First-principles data

[MACE-MPA-0 (machine-learned potential)] CaCo2As2 in I4/mmm, (101) surface, 7.5 Å film: surface energy = 0.95 J/m2
[DFT (LDA)] TaNbP2 in Cm, (010) surface, 8.3 Å film (remark: doubtful: it includes the strain energy of another functional's geometry): surface energy = 3.20 J/m2
[PET-MAD-S 1.6 (machine-learned potential)] As1 B1 In1 P1(100) surface in Pmn2₁, t_film = 5.5 Å: surface energy = 0.76 J/m2
[PET-OMAD-S (machine-learned potential)] tetragonal WSi₂(110) surface in I4/mmm, t_film = 6.9 Å: surface energy = 2.30 J/m2
[SevenNet-l3i5 (machine-learned potential)] ordered W₀.₅Mo₀.₅N(100) surface in Imm2, t_film = 7.1 Å: surface energy = 1.68 J/m2
[DFT-PBEsol] Hf1 O4 Sn1(010) surface in Cmmm, t_film = 13.7 Å: surface energy = 1.24 J/m2
[DFT-PBEsol] C1 S1 Tl2 V1(112̄0) surface in P6̄m2, t_film = 3.5 Å: surface energy = 0.68 J/m2
[DFT-PBE] WZ InAs(101̄0) surface, t_film = 14.9 Å (remark: doubtful: it includes the strain energy of another functional's geometry): surface energy = 0.38 J/m2 [lab value: InAs (F-43m): surface energy = 0.43 J/m² (single crystal, (110) face, indentation)]
[DFT-PBE] In1 Pb4 Te5(110) surface in I4/mmm, t_film = 12.8 Å (remark: doubtful: it includes the strain energy of another functional's geometry): surface energy = 0.15 J/m2
[DFT-PBEsol] As2 Mn1 Nb1(101̄0) surface in P3̄m1, t_film = 12.4 Å (remark: doubtful: it includes the strain energy of another functional's geometry): surface energy = 1.31 J/m2
[DFT-PBEsol] B20 NiSi in P213, (001) surface, 4.5 Å film: surface energy = 1.20 J/m2
[DFT-r2SCAN] Fe2Mn in I4/mmm, (001) surface, 10.6 Å film (remark: doubtful: it includes the strain energy of another functional's geometry): surface energy = 1.94 J/m2
[PET-OMat-S (machine-learned potential)] ordered In₀.₄Ga₀.₂Al₀.₄As(112̄0) surface in R3m, t_film = 8.3 Å: surface energy = 0.51 J/m2
[DFT-PBE] Fe3 Ni2(110) surface in I4/mmm, t_film = 5.3 Å: surface energy = 2.38 J/m2
[PET-OMAD-S (machine-learned potential)] WP2 in Cmc21, (010) surface, 16.7 Å film: surface energy = 1.43 J/m2
[DFT-PBE] wurtzite BP(101̄0) surface in P6₃mc, t_film = 11.0 Å (remark: doubtful: it includes the strain energy of another functional's geometry): surface energy = 1.48 J/m2
[DFT-PBEsol] O3 S1 Sr1(010) surface in P2₁/m, t_film = 13.1 Å: surface energy = 0.58 J/m2
[PET-OMat-S (machine-learned potential)] hcp Ru in P63/mmc, (0001) surface, 17.2 Å film: surface energy = 2.45 J/m2
[DFT (LDA)] NiWO4 in P2/c, (001) surface, 4.9 Å film: surface energy = 1.42 J/m2
[DFT-r2SCAN] Al1 C1 Nb1 Ti1(112̄0) surface in P3̄m1, t_film = 6.1 Å (remark: doubtful: it includes the strain energy of another functional's geometry): surface energy = 2.61 J/m2
[PET-MAD-S 1.6 (machine-learned potential)] ordered Hf₀.₅Ti₀.₅Si(010) surface in P2₁/m, t_film = 7.4 Å: surface energy = 2.03 J/m2
[DFT-PBE] Bi1 Hf1 Pt1(110) surface in I4mm, t_film = 7.2 Å: surface energy = 0.97 J/m2
[DFT-PBEsol] Ag1 Al3(010) surface in R3̄m, t_film = 8.7 Å: surface energy = 1.07 J/m2
[PET-OMAD-S (machine-learned potential)] SnPbGe2 in R3m, (11-20) surface, 6.7 Å film: surface energy = 0.63 J/m2
[DFT-PBEsol] O4 Ti1 V1(100) surface in P4̄2₁m, t_film = 9.1 Å: surface energy = 0.70 J/m2
[DFT-PBE] ferruccite (NaBF₄), (001) surface plane, t_film = 13.7 Å (remark: doubtful: it includes the strain energy of another functional's geometry): surface energy = 0.08 J/m2
[DFT-PBEsol] C2 Si1 Zr1(112̄0) surface in R3m, t_film = 9.9 Å (remark: doubtful: it includes the strain energy of another functional's geometry): surface energy = 1.36 J/m2
[DFT-PBE] Mn2 Ru3(001) surface in Immm, t_film = 19.9 Å (remark: not the ground state): surface energy = 2.72 J/m2
[PET-OMat-S (machine-learned potential)] Mo1 Nb1(110) surface in I4₁/amd, t_film = 4.5 Å: surface energy = 2.38 J/m2
[PET-OMAD-S+D3(BJ) (machine-learned potential)] In5As4Sb in R3m, (11-20) surface, 8.7 Å film: surface energy = 0.71 J/m2
[SevenNet-0 (machine-learned potential)] B1 Co1(100) surface in Pnma, t_film = 12.9 Å: surface energy = 2.47 J/m2
[SevenNet-0+D3(BJ) (machine-learned potential)] ScAl3N4 in P3m1, (11-20) surface, 6.4 Å film: surface energy = 2.06 J/m2